Calculated properties

Q: What does r2SCAN give for an O atom (bonded to 2 In and 1 Zn; 2.53 Å from the defect) at interstitial H (charge -1; as H on metal; nearest metals Zn at 1.6 Å, Zn at 1.7 Å, Ga at 2.7 Å, Zn at 3.1 Å and In at 3.1 Å) in low-density amorphous InGaZnO4 (5.24 g/cm³) (remark: not checked against measurements; a learned potential made the glass; usually not the lowest form at this charge; without the cell's charged background, about 0.2 eV higher per unit of positive charge; with the core hole its sign may differ)?
A: The initial-state contribution to the O 1s binding energy shift from the average over O atoms in the defect-free film is -0.21 eV and the defect-induced initial-state shift in the O 1s binding energy of the same atom is -0.03 eV.

Task: estimate the r2SCAN result for an O atom (neighbours Ga at 1.82 Å (which has 4 O), Ga at 1.88 Å (4 O), Ga at 2.04 Å (4 O); 2.3 Å from the defect) at an O vacancy (charge 0; the missing O was bonded to 3 Ga; nearest metals Ga at 1.5 Å, Ga at 1.6 Å, Ga at 2.2 Å, Ga at 3.5 Å and Ga at 3.9 Å) in amorphous In-Ga oxide (In:Ga = 1:5) (remark: not checked against measurements; a learned potential made the glass; with the core hole its sign may differ).
Answer: initial-state contribution to the O 1s binding energy shift from the average over O atoms in the defect-free film 0.12 eV and defect-induced initial-state shift in the O 1s binding energy of the same atom 0.53 eV

Task: estimate the r2SCAN result for an O atom (bonded to 4 Ga; 3.01 Å from the defect) at interstitial H (charge -1; as H on metal; nearest metals Ga at 1.5 Å, Ga at 2.7 Å, Ga at 2.9 Å, Ga at 3.1 Å and Ga at 3.4 Å) in amorphous Ga2O3 (remark: not checked against measurements; a learned potential made the glass; usually not the lowest form at this charge; without the cell's charged background, about 0.2 eV higher per unit of positive charge; with the core hole its sign may differ).
Answer: initial-state contribution to the O 1s binding energy shift from the average over O atoms in the defect-free film -0.18 eV and defect-induced initial-state shift in the O 1s binding energy of the same atom 0.01 eV

Q: What does r2SCAN give for an O atom (bonded to 1 In, 2 Ga and 1 Zn; 2.70 Å from the defect) at an O vacancy holding one H (charge +1; as H on metal; the missing O was bonded to 1 In and 2 Ga; nearest metals Ga at 1.9 Å, Ga at 1.9 Å, In at 2.7 Å, Zn at 3.4 Å and In at 3.5 Å) in a-InGaZnO (In:Ga:Zn = 1:3:2) (remark: not checked against measurements; a learned potential made the glass; without the cell's charged background, about 0.2 eV higher per unit of positive charge; with the core hole its sign may differ)?
A: The initial-state contribution to the O 1s binding energy shift from the average over O atoms in the defect-free film is 0.83 eV and the defect-induced initial-state shift in the O 1s binding energy of the same atom is 0.17 eV.

Task: estimate the r2SCAN result for an O atom (bonded to 2 In and 2 Zn; 2.78 Å from the defect) at an O vacancy holding two H (charge 0; as two H on metals; the missing O was bonded to 2 In and 1 Zn; nearest metals Zn at 1.9 Å, In at 2.0 Å, In at 2.1 Å, In at 3.1 Å and In at 3.4 Å) in amorphous In-Zn-O with In:Zn = 1:1 (remark: not checked against measurements; a learned potential made the glass; includes a lasting rearrangement of the glass; with the core hole its sign may differ).
Answer: initial-state contribution to the O 1s binding energy shift from the average over O atoms in the defect-free film 0.09 eV and defect-induced initial-state shift in the O 1s binding energy of the same atom 0.16 eV

Q: What does r2SCAN give for an O atom (bonded to 1 In and 2 Ga; 2.72 Å from the defect) at an O vacancy holding one H (charge -1; as H on metal; the missing O was bonded to 3 In and 1 Zn; nearest metals Ga at 1.6 Å, In at 1.7 Å, In at 2.4 Å, Zn at 3.0 Å and In at 3.6 Å) in amorphous In-Ga-Zn oxide (In:Ga:Zn = 2:1:1) (remark: not checked against measurements; a learned potential made the glass; metals trap two of the electrons, and in HSE06 such forms are almost never as stable as charge +1; without the cell's charged background, about 0.2 eV higher per unit of positive charge; with the core hole its sign may differ)?
A: The initial-state contribution to the O 1s binding energy shift from the average over O atoms in the defect-free film is -0.08 eV and the defect-induced initial-state shift in the O 1s binding energy of the same atom is 0.03 eV.

Task: estimate the r2SCAN result for an O atom (bonded to 1 In, 1 Ga and 2 Zn; 3.58 Å from the defect) at interstitial H (charge -1; as H on metal; nearest metals Ga at 1.7 Å, In at 1.9 Å, Zn at 2.7 Å, In at 3.1 Å and Zn at 3.2 Å) in amorphous In-Ga-Zn oxide (In:Ga:Zn = 1:1:2) (remark: not checked against measurements; a learned potential made the glass; usually not the lowest form at this charge; without the cell's charged background, about 0.2 eV higher per unit of positive charge; with the core hole its sign may differ).
Answer: initial-state contribution to the O 1s binding energy shift from the average over O atoms in the defect-free film 0.10 eV and defect-induced initial-state shift in the O 1s binding energy of the same atom -0.16 eV

Task: estimate the r2SCAN result for an O atom (bonded to 3 In and 1 Ga; 3.20 Å from the defect) at interstitial H (charge -1; as a hydroxyl; nearest metals In at 2.7 Å, In at 2.7 Å, Ga at 2.9 Å, In at 3.0 Å and In at 3.0 Å) in amorphous In-Ga-O with In:Ga = 1:1 (remark: not checked against measurements; a learned potential made the glass; metals trap two of the electrons, and in HSE06 such forms are almost never as stable as charge +1; without the cell's charged background, about 0.2 eV higher per unit of positive charge; with the core hole its sign may differ).
Answer: initial-state contribution to the O 1s binding energy shift from the average over O atoms in the defect-free film -0.42 eV and defect-induced initial-state shift in the O 1s binding energy of the same atom -0.53 eV

Task: estimate the r2SCAN result for an O atom (bonded to 3 In and 1 Zn; 3.73 Å from the defect) at interstitial H (charge -1; as a hydroxyl; nearest metals Zn at 2.5 Å, In at 2.6 Å, In at 2.6 Å, In at 3.0 Å and In at 3.3 Å) in a-InGaZnO (In:Ga:Zn = 10:1:1) (remark: not checked against measurements; a learned potential made the glass; it may ionize in a larger cell; metals trap two of the electrons, and in HSE06 such forms are almost never as stable as charge +1; without the cell's charged background, about 0.2 eV higher per unit of positive charge; with the core hole its sign may differ).
Answer: initial-state contribution to the O 1s binding energy shift from the average over O atoms in the defect-free film 0.17 eV and defect-induced initial-state shift in the O 1s binding energy of the same atom 0.11 eV

Task: estimate the r2SCAN result for an O atom (bonded to 4 In; 3.02 Å from the defect) at an O vacancy holding two H (charge +2; as one H on metal and a hydroxyl; the missing O was bonded to 4 In; nearest metals In at 2.1 Å, In at 2.2 Å, In at 2.3 Å, In at 2.7 Å and In at 3.6 Å) in a-InGaZnO (In:Ga:Zn = 4:1:1) (remark: not checked against measurements; a learned potential made the glass; includes a lasting rearrangement of the glass; without the cell's charged background, about 0.2 eV higher per unit of positive charge; with the core hole its sign may differ).
Answer: initial-state contribution to the O 1s binding energy shift from the average over O atoms in the defect-free film 0.21 eV and defect-induced initial-state shift in the O 1s binding energy of the same atom -0.09 eV

Q: What does r2SCAN give for an O atom (bonded to 3 Zn; 3.50 Å from the defect) at an O vacancy holding one H (charge -1; as H on metal; the missing O was bonded to 4 Zn; nearest metals Zn at 1.1 Å, Zn at 1.6 Å, Zn at 2.2 Å, Zn at 3.2 Å and Zn at 3.3 Å) in amorphous In-Ga-Zn oxide (In:Ga:Zn = 1:1:4) (remark: not checked against measurements; a learned potential made the glass; metals trap two of the electrons, and in HSE06 such forms are almost never as stable as charge +1; includes a lasting rearrangement of the glass; without the cell's charged background, about 0.2 eV higher per unit of positive charge; with the core hole its sign may differ)?
A: The initial-state contribution to the O 1s binding energy shift from the average over O atoms in the defect-free film is -0.54 eV and the defect-induced initial-state shift in the O 1s binding energy of the same atom is -0.03 eV.

Task: estimate the r2SCAN result for an O atom (bonded to 2 In and 2 Zn; 3.71 Å from the defect) at interstitial H (charge +1; as a hydroxyl; nearest metals Ga at 2.3 Å, Ga at 2.5 Å, Zn at 2.7 Å, Ga at 3.3 Å and In at 3.3 Å) in amorphous In-Ga-Zn oxide (In:Ga:Zn = 2:1:2) (remark: not checked against measurements; a learned potential made the glass; includes a lasting rearrangement of the glass; without the cell's charged background, about 0.2 eV higher per unit of positive charge; with the core hole its sign may differ).
Answer: initial-state contribution to the O 1s binding energy shift from the average over O atoms in the defect-free film 0.46 eV and defect-induced initial-state shift in the O 1s binding energy of the same atom -0.01 eV